DD-PBE0 on HSE06 geometries gives a S-for-O substitution in baddeleyite (zirconium dioxide) (charge -1, spin 1/2, on the O site with 3 Zr at a mean 2.09 Å, about C1 symmetry, nucleus: Zr with 6 O at 2.15 to 2.29 Å and 1 S at 2.42 Å, with the most spin) (remark: hardly checked against measurements for such a metal; the orbital term is left out, and may be large; the isotropic part lacks core polarization) a ⁹¹Zr anisotropic hyperfine coupling constant b (A∥ = a + 2b) of 9.42 MHz. r2SCAN on HSE06 geometries predicts that the W-O pair (W_Hf–Oᵢ) in HZO (space group No. 7) (polar orthorhombic phase, Hf and Zr in alternate (001) planes, charge -1, spin 1/2, about C1 symmetry, nucleus: Zr with 7 O at 2.05 to 2.28 Å, 3.48 Å from the atom with the most spin) (remark: hardly checked against measurements for such a metal; the isotropic part lacks core polarization; in a test radical the isotropic part was over 25% off the all-electron value) has a ⁹¹Zr anisotropic hyperfine coupling constant b (A∥ = a + 2b) of -0.83 MHz.